Computed values

Formula & Symmetry & System & Theory & Remark & Result \\
\hline
SrMg5Se2S4 & C2 & - & HSE06 & - & hole mass (harmonic mean over directions) 0.498 m_e; energy of mixing from SrMg5Se6 and SrMg5S6 in the C2/m structure 10.70 meV/atom \\
MgGa2Te4 & R-3m & I substituting for Te (3-fold site), 25% I & r2SCAN+D3(BJ) & - & mean distance from the doped site to its 3 nearest neighbours 3.007 Å; change in volume per atom -3.089 % \\
Cs2AuAs & Cmcm & - & r2SCAN & - & elastic Debye temperature 98.63 K \\
monoclinic La2NiPtO6 & C2/m, #12 & substitutional copper impurity at the nickel site (Cu_Ni), 1 in 4 & r2SCAN & not the ground state & lattice constant a 9.749 Å; lattice constant b 5.489 Å; lattice constant c 5.647 Å; mean distance from the doped site to its 6 nearest neighbours 2.049 Å; change in volume per atom 0.321 % \\
SnGe & Pmma & - & PET-OMat-S (machine-learned potential) & - & energy of formation 0.06 eV per atom \\
monoclinic HfV5 & P2/m, #10 & - & WC & - & density of states within about 0.4 eV of the Fermi level 1.581 states/eV per atom \\
FeCr2S4 & C2/m & (001) surface, 10.2 Å film & r2SCAN & - & surface energy 0.52 J/m² \\
tetragonal Sc6RuCo & I4/mmm, #139 & - & PBEsol & without LO-TO splitting & top optical phonon 261 cm⁻¹ \\